Calculated properties

When the (C_O + Ga_Al) complex in α-Al₂O₃ (charge +3, spin 1/2, about C1 symmetry, nucleus: O with 1 C at 1.40 Å and 3 Al at 1.90 to 2.21 Å, 1.4 Å from the atom with the most spin) is calculated with DD-PBE0 on HSE06 geometries, the ¹⁷O isotropic hyperfine coupling constant is -10.7 MHz, the anisotropic part b of the ¹⁷O hyperfine interaction (A∥ = a_iso + 2b) is -15.5 MHz, the oxygen-17 quadrupole coupling constant (QCC) is -7.99 MHz and the spin density integrated over the atom's Voronoi cell is 0.080 electrons.
We ran PBEsol on HSE06 geometries on the (Ge_La + N_O) complex in A-La₂O₃ (charge +3, spin 1/2, on the O site with 4 La at a mean 2.39 Å, about C1 symmetry, nucleus: O with 5 La at 2.42 to 2.99 Å, 3.08 Å from the atom with the most spin) and found that its ¹⁷O isotropic hyperfine coupling constant is -5.88 MHz, its anisotropic part b of the ¹⁷O hyperfine interaction (A∥ = a_iso + 2b) is -7.39 MHz, its oxygen-17 quadrupole coupling constant (QCC) is 0.71 MHz and its spin density integrated over the atom's Voronoi cell is 0.049 electrons.